Crystal & Symmetry & Method & Near-Fermi-level density of states (DOS, window half-width ≈ 0.2 eV) [states/eV per atom] & Degree of spin polarisation around E$_{F}$ [%] & Voigt–Reuss–Hill shear modulus [GPa] & Young's modulus (Voigt–Reuss–Hill average) [GPa] & Largest atomic spin magnetic moment [μ_B] & Poisson's ratio (Voigt–Reuss–Hill average) \\
\hline
FeCo$_{2}$Pt$_{5}$Ni$_{2}$ & P2/m, monoclinic & r2SCAN & 0.769 & -59.16 & 99.06 & 259.9 & 3.368 & 0.312 \\